First-principles data

Q: What does GGA-PBEsol give for Ca- and O-deficient CaTiO3 perovskite (1 V_Ca and 1 V_O in 8 formula units) (lowest arrangement found, stress-free) (remark: not checked against measurements)?
A: The energy relative to 0.875 perovskite CaTiO3 + 0.125 rutile TiO2 is 260.7 meV per formula unit.